Calculated properties

VZn3Cu2 (space group P4/mmm) was studied in WC, where its DOS within ~0.2 eV of E_F equals 0.437 states/eV per atom.